Computed values

## tetragonal Sn2TiN2O in I4/mmm
r²SCAN results
N(E) within ~0.2 eV of E_F: 0.319 states/eV per atom